cubic Al₃InTe₄ (Pm3̄m, #221) | RPA@r2SCAN | mixing energy relative to InTe and AlTe in the Fm3̄m structure: 33.21 meV per atom